{"formula": "beta-strontium orthosilicate", "case": "Ag at the Sr position (Ag_Sr) (8-fold site), 1 in every 8 substituted", "xc": "r2SCAN+D3(BJ)", "net spin moment of the cell [μB]": 1, "largest spin moment on one atom [μB]": 0.438}
{"formula": "Br3CsK2", "sg": "P-3m1", "case": "neutral Cs vacancy defect (Vac_Cs), 24-atom host supercell", "xc": "r2SCAN meta-GGA", "net spin moment of the cell [μB]": 1, "largest spin moment on one atom [μB]": 0.113}
{"formula": "CoCuInSc", "sg": "F-43m", "case": "neutral Cu vacancy defect (Vac_Cu), 32-atom host supercell", "xc": "r2SCAN meta-GGA", "remark": "doubtful", "net spin moment of the cell [μB]": 12.36}
{"formula": "Sr2SnO4", "sg": "Cmce", "case": "Ga substituting for Sn, 1 in 4", "xc": "AM05", "net spin moment of the cell [μB]": 1, "largest spin moment on one atom [μB]": 0.171}
{"formula": "beta-tellurium trioxide", "case": "Ta at the Te position (Ta_Te), 1 in every 8 substituted", "xc": "DFT-LDA", "remark": "doubtful", "net spin moment of the cell [μB]": 0.247, "largest spin moment on one atom [μB]": 0.008}
{"formula": "Al2GaO6Sc", "sg": "R3", "case": "Ge at the Al position (Ge_Al) (site 2 of 2), 1 in every 8 substituted", "xc": "r2SCAN meta-GGA", "net spin moment of the cell [μB]": 0.999, "largest spin moment on one atom [μB]": 0.333}
{"formula": "wolframite-type magnesium molybdate", "case": "In at the Mo position (In_Mo), 1 in every 4 substituted", "xc": "TASK", "net spin moment of the cell [μB]": 3, "largest spin moment on one atom [μB]": 0.750}
{"formula": "Cs2H6LiMn", "sg": "P-3m1", "case": "O at the H position (O_H), with 16.7% oxygen", "xc": "rSCAN", "net spin moment of the cell [μB]": 3, "largest spin moment on one atom [μB]": 2.787}